Simulation summary

Calculations on CuCl* on Al/Cu-terminated η2-CuAl(001), Miller indices in the b < c < a setting with rev-vdW-DF2 yield a minimum Cu(ads)-Cu(surf) bond distance of 2.43 angstrom, a shortest Cu-Al distance (adsorbate Cu, surface Al) of 2.48 angstrom, a shortest Cl-Al distance (adsorbate Cl, surface Al) of 2.33 angstrom and a r(Cu–Cl) within the adsorbate of 2.25 angstrom.